Q: What does r²SCAN give for NbAg2Zn3 (P4/mmm)?
A: The ε_2 at 3 eV excluding the intraband (Drude) term is 16 and the ε_2 at 5 eV excluding the intraband (Drude) term is 7.1.

Q: What does r²SCAN give for Sc5Ge3S (P6_3/mcm)?
A: The ε_2 at 0.5 eV excluding the intraband (Drude) term is 35, the ε_2 at 0.75 eV excluding the intraband (Drude) term is 30, the ε_2 at 1 eV excluding the intraband (Drude) term is 28, the ε_2 at 1.25 eV excluding the intraband (Drude) term is 18, the ε_2 at 1.5 eV excluding the intraband (Drude) term is 16 and the ε_2 at 2 eV excluding the intraband (Drude) term is 19.

Task: estimate the r²SCAN result for V6InSi (Pm-3).
Answer: ε_2 at 3 eV excluding the intraband (Drude) term 19 and ε_2 at 5 eV excluding the intraband (Drude) term 9.2

Q: What does r²SCAN give for Sc4RhAg2In (R-3m)?
A: The ε_2 at 0.5 eV excluding the intraband (Drude) term is 50, the ε_2 at 0.75 eV excluding the intraband (Drude) term is 46, the ε_2 at 1 eV excluding the intraband (Drude) term is 28, the ε_2 at 1.25 eV excluding the intraband (Drude) term is 18, the ε_2 at 1.5 eV excluding the intraband (Drude) term is 14 and the ε_2 at 2 eV excluding the intraband (Drude) term is 12.

Q: What does r²SCAN give for MgAg4Sn (C2/m)?
A: The ε_2 at 0.5 eV excluding the intraband (Drude) term is 61, the ε_2 at 0.75 eV excluding the intraband (Drude) term is 52, the ε_2 at 1 eV excluding the intraband (Drude) term is 52, the ε_2 at 1.25 eV excluding the intraband (Drude) term is 41, the ε_2 at 1.5 eV excluding the intraband (Drude) term is 34 and the ε_2 at 2 eV excluding the intraband (Drude) term is 16.

Q: What does r²SCAN give for SrScRh2 (P4/mmm)?
A: The ε_2 at 3 eV excluding the intraband (Drude) term is 9.5 and the ε_2 at 5 eV excluding the intraband (Drude) term is 9.4.

Task: estimate the r²SCAN result for LiAcPt2Sn2 (P-3m1).
Answer: ε_2 at 3 eV excluding the intraband (Drude) term 9.6 and ε_2 at 5 eV excluding the intraband (Drude) term 7.0

Task: estimate the r²SCAN result for BaPd4Au8 (I4/mmm).
Answer: ε_2 at 0.5 eV excluding the intraband (Drude) term 81, ε_2 at 0.75 eV excluding the intraband (Drude) term 50, ε_2 at 1 eV excluding the intraband (Drude) term 30, ε_2 at 1.25 eV excluding the intraband (Drude) term 22, ε_2 at 1.5 eV excluding the intraband (Drude) term 19 and ε_2 at 2 eV excluding the intraband (Drude) term 13

Task: estimate the r²SCAN result for Ca2YZn6 (P6/mmm).
Answer: ε_2 at 3 eV excluding the intraband (Drude) term 3.7 and ε_2 at 5 eV excluding the intraband (Drude) term 6.7

Task: estimate the r²SCAN result for NiCu3 (I4/mmm).
Answer: ε_2 at 0.5 eV excluding the intraband (Drude) term 87, ε_2 at 0.75 eV excluding the intraband (Drude) term 67, ε_2 at 1 eV excluding the intraband (Drude) term 48, ε_2 at 1.25 eV excluding the intraband (Drude) term 32, ε_2 at 1.5 eV excluding the intraband (Drude) term 24 and ε_2 at 2 eV excluding the intraband (Drude) term 18

Task: estimate the r²SCAN result for Ba2Zn3Ge (Fmmm).
Answer: ε_2 at 3 eV excluding the intraband (Drude) term 8.2 and ε_2 at 5 eV excluding the intraband (Drude) term 5.5

Task: estimate the r²SCAN result for Sr2Pd4PtSb3 (P-4m2).
Answer: ε_2 at 3 eV excluding the intraband (Drude) term 5.4 and ε_2 at 5 eV excluding the intraband (Drude) term 5.9